Simulation summary

When As$_2$Li$_2$Zr (space group P$\bar{3}$m1) is calculated with DFT (r2SCAN), the wavelength of the dip in R(λ) is 450 nm and the reflectance at the dip minimum is 24 %.